Calculated properties

[LC-ωPBE-D3(BJ)/SMD//B3LYP-D4] aqueous oxidation of the Si-H bond of SiH-H on an edge of a ten-atom cage cut from silicon and capped with H, as on a (100) face (a cluster model of silicon) by H2O2, microsolvated by 3 additional H2O, c(etchant) = 1 mol/L, oxidation in multiple steps (remark: this method missed its lab check; the change with temperature is unreliable): base-10 logarithm of the per-bond Eyring rate in s⁻¹ at 80 °C and an etchant concentration of 1 mol L⁻¹ = -12.1
[r²SCAN-D4/SMD//B3LYP-D4] aqueous Si–N bond cleavage in Si(NH2)3-NH2 (Si3N4 cluster model) by H2O with the assistance of HF, associative pathway, 3 additional explicit waters, etchant concentration 1 mol/L (remark: this method missed its lab check; the change with temperature is unreliable; ωB97M-V's Si-N barriers are far below those from measured etch rates): base-10 logarithm of the per-bond Eyring rate in s⁻¹ at 80 °C and an etchant concentration of 1 mol L⁻¹ = 3.5
[ωB97M-V/C-PCM//B3LYP-D4] aqueous oxidation of the Si-H bond of Si(SiH3)3-H (a cluster model of silicon) by H2O2 with F⁻, multi-step oxidation pathway, 3 extra explicit waters, 1 mol L⁻¹ pre-associated etchant (remark: this method missed its lab check; the change with temperature is unreliable): log10 k (Eyring, per bond, k in s⁻¹, 80 °C, 1 M preassociated etchant) = -7.5
[r²SCAN-D4/SMD//B3LYP-D4] the aqueous cleavage of the Si-O bond of Si(CH2NH2)(OH)2-OSiH3 (a cluster model of a low-k film or a silane's monolayer) by HF, 3 further explicit waters, etchant at 1 mol/L, associative path (remark: this method missed its lab check; the change with temperature is unreliable): base-10 logarithm of the per-bond Eyring rate in s⁻¹ at 80 °C and an etchant concentration of 1 mol L⁻¹ = 5.5
[ωB97M-V/C-PCM//B3LYP-D4] aqueous cleavage of the Si-H bond of SiH(SiH3)2-H (a cluster model of silicon) by OH⁻ with N(CH3)4⁺, associative mechanism, 3 additional explicit waters, preformed etchant complex at 1 mol/L (remark: this method missed its lab check; the change with temperature is unreliable; rough, as its top isn't a saddle): log10 k (Eyring, per bond, k in s⁻¹, 80 °C, 1 M preassociated etchant) = 2.8
[r²SCAN-D4/SMD//B3LYP-D4] the aqueous oxidation of the Si-Ge bond of Si(GeH3)2F-GeH3 (a cluster model of SiGe) by HO2⁻, 3 further explicit waters, etchant at 1 mol/L, multistep oxidation (remark: this method missed its lab check; the change with temperature is unreliable; rough, as its top isn't a saddle; ωB97M-V's barriers for Ge and SiGe are far above those from measured etch rates): base-10 logarithm of the per-bond Eyring rate in s⁻¹ at 80 °C and an etchant concentration of 1 mol L⁻¹ = 6.5
[ωB97M-V/C-PCM//B3LYP-D4] aqueous Y-O scission with HCl as the etching species (YF2(H2O)-OY(OH)2(H2O) cluster for Y2O3), with 3 extra waters treated explicitly, 1 mol L⁻¹ preassembled etchant, metal first coordinates the incoming group (remark: this method missed its lab check; the change with temperature is unreliable; rough, as its top isn't a saddle; the metal has fewer neighbors than in many solids, so may react far more easily than its film; the metal may hold too few waters; ωB97M-V's barriers on metals are below measured ones; forms with a further bridge, which can be much lower, were left out): log10 k (Eyring, per bond, k in s⁻¹, 80 °C, 1 M preassociated etchant) = 2.0
[PBE0-D3(BJ)/SMD//B3LYP-D4] Si–N bond-breaking reaction between H3PO4 and Si(OH)3-NH2 (silicon nitride in the cluster approximation) under aqueous conditions, associative pathway, 3 additional explicit waters, etchant concentration 1 mol/L (remark: this method missed its lab check; the change with temperature is unreliable; ωB97M-V's Si-N barriers are far below those from measured etch rates): base-10 logarithm of the per-bond Eyring rate in s⁻¹ at 80 °C and an etchant concentration of 1 mol L⁻¹ = 8.9, base-10 logarithm of the per-bond Eyring rate in s⁻¹ at 160 °C and an etchant concentration of 1 mol L⁻¹ = 9.7
[r²SCAN-D4/SMD//B3LYP-D4] Si(OH)3-NHSiH3 + NH4⁺/HF2⁻ reaction in water (Si–N cleavage, silicon nitride cluster model), associative mechanism, 3 additional explicit waters, preformed etchant complex at 1 mol/L (remark: this method missed its lab check; the change with temperature is unreliable; ωB97M-V's Si-N barriers are far below those from measured etch rates): log10 k (Eyring, per bond, k in s⁻¹, 80 °C, 1 M preassociated etchant) = 4.3
[DLPNO-CCSD(T)/CBS//B3LYP-D4 plus ωB97M-V/SMD solvation] reaction SiH2(OH)-SiH3 + F⁻ (Si-Si cleavage, aqueous, Si cluster model), associative pathway, 3 additional explicit waters, etchant concentration 1 mol/L (remark: this method missed its lab check; the change with temperature is unreliable): base-10 logarithm of the per-bond Eyring rate in s⁻¹ at 80 °C and an etchant concentration of 1 mol L⁻¹ = 2.8
[r²SCAN-D4/SMD//B3LYP-D4] the aqueous cleavage of the Ga-As bond of Ga(OH)2(H2O)-AsH2 (a cluster model of GaAs) by acid hydrolysis with H3O⁺, no further explicit waters, etchant at 1 mol/L, hydrolysis (remark: this method missed its lab check; the change with temperature is unreliable; the metal has fewer neighbors than in many solids, so may react far more easily than its film; the metal may hold too few waters; with so few waters the separated reactants lie too high, so the etchant seems too reactive; ωB97M-V's barriers on metals are below measured ones): base-10 logarithm of the per-bond Eyring rate in s⁻¹ at 80 °C and an etchant concentration of 1 mol L⁻¹ = 3.1, base-10 logarithm of the per-bond Eyring rate in s⁻¹ at 160 °C and an etchant concentration of 1 mol L⁻¹ = 5.0
[r²SCAN-D4/SMD//B3LYP-D4] aqueous-phase Si–N bond rupture by HF at a corner Si(OH)-NH linkage (silicon nitride modelled as a Si4(NH)6 cage with H on its other corners), associative pathway, 3 additional explicit waters, etchant concentration 1 mol/L (remark: this method missed its lab check; the change with temperature is unreliable; ωB97M-V's Si-N barriers are far below those from measured etch rates): base-10 logarithm of the per-bond Eyring rate in s⁻¹ at 80 °C and an etchant concentration of 1 mol L⁻¹ = 10.0
[ωB97M-V/C-PCM//B3LYP-D4] acid hydrolysis of the Si–N bond in the silicon nitride cluster model Si(NH2)(OH)2-N(SiH3)2 by H3O⁺ in aqueous solution, associative pathway, 3 additional explicit waters, etchant concentration 1 mol/L (remark: this method missed its lab check; the change with temperature is unreliable; ωB97M-V's Si-N barriers are far below those from measured etch rates): base-10 logarithm of the per-bond Eyring rate in s⁻¹ at 80 °C and an etchant concentration of 1 mol L⁻¹ = 6.2, base-10 logarithm of the per-bond Eyring rate in s⁻¹ at 160 °C and an etchant concentration of 1 mol L⁻¹ = 5.5
[ωB97M-V/C-PCM//B3LYP-D4] water-induced Ge–Ge bond scission in the GeH(OH)2-GeH3 cluster model of germanium in aqueous solution, adduct-free direct route in pure H₂O, 3 explicit waters in addition to the reactants (remark: this method missed its lab check; the change with temperature is unreliable; ωB97M-V's barriers for Ge and SiGe are far above those from measured etch rates): log10 of the Eyring rate constant per bond (s⁻¹) in pure water at 80 °C = -10.7, log10 of the Eyring rate constant per bond (s⁻¹) in pure water at 160 °C = -7.9
[ωB97M-V/C-PCM//B3LYP-D4] Si-Si oxidation step for Si in HF/H2O2/H2O solution (cluster model: SiH2(SiH3)-SiH3), one-step oxidation mechanism, with 3 additional explicit waters, etchant as a preformed complex at 1 M (remark: this method missed its lab check; the change with temperature is unreliable): log10 k (Eyring, per bond, k in s⁻¹, 80 °C, 1 M preassociated etchant) = -8.7
[ωB97M-V/C-PCM//B3LYP-D4] Si-N bond breaking by H2O (aqueous, Si3N4 cluster model Si(OH)2F-NHSiH3), associative pathway in pure water, 3 extra explicit H2O (remark: this method missed its lab check; the change with temperature is unreliable; ωB97M-V's Si-N barriers are far below those from measured etch rates): log10 of the Eyring rate constant per bond (s⁻¹) in pure water at 80 °C = 1.6, log10 of the Eyring rate constant per bond (s⁻¹) in pure water at 160 °C = 1.8